At the ωB97M-V//ωB97X-D3(BJ) level, the gas-phase dissociation In(C5Me5)Me⁻ (rearranged) → In(C5Me5) + CH3⁻ (remark: not checked against measurements; a structure keeps a stray imaginary mode) shows a dissociation energy at 0 K of 1.93 eV.
At the ωB97M-V//ωB97X-D3(BJ) level, the gas-phase dissociation AlMe2(SH)⁺ → AlMe(SH) + CH3⁺ (remark: not checked against measurements) shows a dissociation energy at 0 K of 4.13 eV.
At the ωB97M-V//ωB97X-D3(BJ) level, the gas-phase fragmentation of SiBr4⁺ to Br⁺ and neutral SiBr3 (remark: not checked against measurements) shows a dissociation energy at 0 K of 5.15 eV.
According to ωB97M-V//ωB97X-D3(BJ), the gas-phase dissociation RhCp(PH3)⁺ → Rh(PH3)⁺ + Cp (remark: not checked against measurements) has a dissociation energy at 0 K of 3.49 eV.
At the ωB97M-V//ωB97X-D3(BJ) level, the O⁻ + ClO dissociation channel of isolated ClO2⁻ (remark: not checked against measurements) shows a dissociation energy at 0 K of 3.08 eV.
At the ωB97M-V//ωB97X-D3(BJ) level, the gas-phase dissociation SnMe(NH2)⁺ → Sn(NH2) + CH3⁺ (remark: not checked against measurements) shows a dissociation energy at 0 K of 4.20 eV.
At the ωB97M-V//ωB97X-D3(BJ) level, the gas-phase dissociation Mo(PhEt)(CO)3⁺ → Mo(PhEt)(CO)2⁺ + CO (PhEt: ethylbenzene) (remark: not checked against measurements; far from the other functionals) shows a dissociation energy at 0 K of 1.73 eV.
At the ωB97M-V//ωB97X-D3(BJ) level, the gas-phase dissociation V(OH)4⁺ → V(OH)3 + OH⁺ (remark: not checked against measurements) shows a dissociation energy at 0 K of 8.62 eV.
According to ωB97M-V//ωB97X-D3(BJ), bond cleavage in isolated SiCl3(NiPr2)⁻ giving SiCl3 + NiPr2⁻ (remark: not checked against measurements) has a dissociation energy at 0 K of 3.57 eV.
At the ωB97M-V//ωB97X-D3(BJ) level, the gas-phase fragmentation [MoF5(NCO)]⁺ → [MoF5]⁺ + NCO (remark: not checked against measurements) shows a dissociation energy at 0 K of 1.29 eV.
According to ωB97M-V//ωB97X-D3(BJ), the gas-phase dissociation SnMe2Br⁺ → SnMeBr⁺ + CH3 (remark: not checked against measurements) has a dissociation energy at 0 K of 2.92 eV.
According to ωB97M-V//ωB97X-D3(BJ), the gas-phase dissociation MoO2Cl2(NHMe2)⁻ → MoOCl2(NHMe2)⁻ + O (remark: not checked against measurements; far from the other functionals) has a dissociation energy at 0 K of 6.42 eV.
According to ωB97M-V//ωB97X-D3(BJ), the gas-phase dissociation V(NH2)2⁻ → V(NH2)⁻ + NH2 (remark: not checked against measurements; a ground state's spin is unsure; the ion may have a lower form) has a dissociation energy at 0 K of 3.35 eV.
At the ωB97M-V//ωB97X-D3(BJ) level, the gas-phase fragmentation of SeF4⁺ to F⁺ and neutral SeF3 (remark: not checked against measurements) shows a dissociation energy at 0 K of 8.90 eV.
At the ωB97M-V//ωB97X-D3(BJ) level, the gas-phase dissociation HfEtCl⁺ (rearranged) → HfCl + C2H5⁺ (remark: not checked against measurements) shows a dissociation energy at 0 K of 4.23 eV.
According to ωB97M-V//ωB97X-D3(BJ), the gas-phase dissociation CS2⁺ → CS⁺ + S (remark: not checked against measurements) has a dissociation energy at 0 K of 6.10 eV.